- Co2SrF6 in P-31m: r2SCAN+U percent change of axes for 1 percent of volume (a) 0.22, percent change of axes for 1 percent of volume (c) 0.56
- TaTi5C6 in C2/m: r2SCAN meta-GGA percent change of axes for 1 percent of volume (a) 0.34, percent change of axes for 1 percent of volume (b) 0.33, percent change of axes for 1 percent of volume (c) 0.33